DFT results

Formula, Space group, Functional, Remark, Result
Hf2Ni2InSb, "I-42d, #122", r2SCAN, signs depend on the cell's orientation, piezoelectric coefficient d14 0.9 pC/N; piezoelectric coefficient d36 0.7 pC/N
Ca3SiO5, "P63mc, #186", r2SCAN, signs depend on the cell's orientation, piezoelectric coefficient d15 3.6 pC/N; piezoelectric coefficient d31 4.2 pC/N; piezoelectric coefficient d33 -10.4 pC/N
BaSrPdO3, "Imm2, #44", r2SCAN, signs depend on the cell's orientation, piezoelectric coefficient d15 9.1 pC/N; piezoelectric coefficient d24 1.9 pC/N; piezoelectric coefficient d31 -0.6 pC/N; piezoelectric coefficient d32 0.7 pC/N; piezoelectric coefficient d33 -1.3 pC/N
Ba2BiO4, "C2, #5", r2SCAN, signs depend on the cell's orientation, piezoelectric coefficient d34 0.6 pC/N; piezoelectric coefficient d36 -1.9 pC/N
Cu2InGaTe2Se2, "C2, #5", r²SCAN+rVV10 and r²SCAN, signs depend on the cell's orientation, piezoelectric coefficient d34 -0.3 pC/N; piezoelectric coefficient d36 0.4 pC/N
AgCd2AlS4, I-42m, r2SCAN, signs depend on the cell's orientation, piezoelectric coefficient d14 -13.8 pC/N; piezoelectric coefficient d36 -8.2 pC/N
CuInGa4Se8, "P-42m, #111", r²SCAN+rVV10 and r²SCAN, signs depend on the cell's orientation, piezoelectric coefficient d14 -4.0 pC/N; piezoelectric coefficient d36 -1.8 pC/N
ZnAl2Te3Se, "P1, #1", r²SCAN+rVV10 and r²SCAN, signs depend on the cell's orientation, piezoelectric coefficient d11 0.3 pC/N; piezoelectric coefficient d12 -0.2 pC/N; piezoelectric coefficient d13 -0.1 pC/N; piezoelectric coefficient d14 1.9 pC/N; piezoelectric coefficient d15 1.0 pC/N; piezoelectric coefficient d16 0.1 pC/N
Eu2GeS4, P21, r²SCAN and HSE06, signs depend on the cell's orientation, piezoelectric coefficient d34 -2.0 pC/N; piezoelectric coefficient d36 -0.9 pC/N
ZnBeS2, Pmc21, r2SCAN, signs depend on the cell's orientation, piezoelectric coefficient d15 -0.6 pC/N; piezoelectric coefficient d24 -0.9 pC/N; piezoelectric coefficient d31 -0.3 pC/N; piezoelectric coefficient d32 -0.3 pC/N; piezoelectric coefficient d33 0.1 pC/N
inverse spinel NiGa2O4, "P4122, #91", r²SCAN+U and PBEsol+U, signs depend on the cell's orientation, piezoelectric coefficient d14 0.0 pC/N
La3FeInS7, P63, r²SCAN and HSE06, signs depend on the cell's orientation, piezoelectric coefficient d14 -2.1 pC/N; piezoelectric coefficient d15 1.6 pC/N; piezoelectric coefficient d31 9.6 pC/N; piezoelectric coefficient d33 -29.0 pC/N
Li2Ga2GeS6, "Fdd2, #43", r2SCAN, signs depend on the cell's orientation, piezoelectric coefficient d15 4.9 pC/N; piezoelectric coefficient d24 -20.2 pC/N; piezoelectric coefficient d31 1.2 pC/N; piezoelectric coefficient d32 -1.8 pC/N; piezoelectric coefficient d33 1.3 pC/N
10H-ZnS, "P63mc, #186", r2SCAN, signs depend on the cell's orientation, piezoelectric coefficient d15 -2.6 pC/N; piezoelectric coefficient d31 -0.8 pC/N; piezoelectric coefficient d33 1.6 pC/N
Sc4Zr3O12, "P1, #1", r2SCAN, signs depend on the cell's orientation, piezoelectric coefficient d21 0.4 pC/N; piezoelectric coefficient d22 0.2 pC/N; piezoelectric coefficient d23 -0.6 pC/N; piezoelectric coefficient d24 -0.1 pC/N; piezoelectric coefficient d25 0.2 pC/N; piezoelectric coefficient d26 0.2 pC/N
Al11O15N, "P1, #1", r2SCAN, signs depend on the cell's orientation, piezoelectric coefficient d21 0.6 pC/N; piezoelectric coefficient d22 0.4 pC/N; piezoelectric coefficient d23 -0.7 pC/N; piezoelectric coefficient d24 -0.1 pC/N; piezoelectric coefficient d25 0.0 pC/N; piezoelectric coefficient d26 0.1 pC/N